DFT (r2SCAN) predicts that YPdSi3 in No. 10 has a 4d-projected electron count per Y site in the occupied bands of 2.2, an occupied Y 4d band center relative to the Fermi level of -2.72 eV, a 4d-projected electron count per Pd site in the occupied bands of 9.2, an occupied Pd 4d band center relative to the Fermi level of -4.67 eV, a 3p-projected electron count per Si site in the occupied bands of 2.8 and an occupied Si 3p band center relative to the Fermi level of -3.77 eV.
DFT (r2SCAN) gives TiNb5Sb2 in No. 115 a 3d-projected electron count per Ti site in the occupied bands of 2.9, an occupied Ti 3d band center relative to the Fermi level of -1.30 eV, a 4d-projected electron count per Nb site in the occupied bands of 4.4, an occupied Nb 4d band center relative to the Fermi level of -1.84 eV, a 5s-projected electron count per Sb site in the occupied bands of 1.4 and an occupied Sb 5s band center relative to the Fermi level of -10.55 eV.
DFT (r2SCAN) gives Ti8IrSn2 in No. 71 a 5p-projected electron count per Sn site in the occupied bands of 3.3 and an occupied Sn 5p band center relative to the Fermi level of -3.23 eV.
r²SCAN+rVV10 gives Cs(NH3)2NH2 in No. 20 a 5p-projected electron count per Cs site in the occupied bands of 6.0, an occupied Cs 5p band centre relative to the VBM of -7.95 eV, a 2p-projected electron count per N site in the occupied bands of 4.4, an occupied N 2p band centre relative to the VBM of -4.48 eV, a 1s-projected electron count per H site in the occupied bands of 0.5 and an occupied H 1s band centre relative to the VBM of -6.92 eV.